Crystal, Case, Functional, Remark, (+1/0) charge transition level above the a-InGaZnO4 VBM [eV]
Mg_Ga + H near the interface of amorphous SiO2 on amorphous InGaZnO4, 2.7 Å into the amorphous InGaZnO4 from interface 1, TASK, one site in one model; one charge is only metastable; the glass itself may hold the carrier; the same calculation in HSE06 missed its lab check, -0.48